* Pb2BiTaO6 (Pmm2): DFT (LDA) computed E_g (direct) 1.450 eV
* LaAlO3 (lanthanum aluminum oxide) (No. 160): HSE06@PBE computed E_g (direct) 5.188 eV; vs lab value: LaAlO3 (perovskite, R-3c): band gap 5.6 eV